half-Heusler TiCoSb (F-43m), +2.4% biaxial strain in the (001) plane | WC | theoretical smallest direct gap: 1.657 eV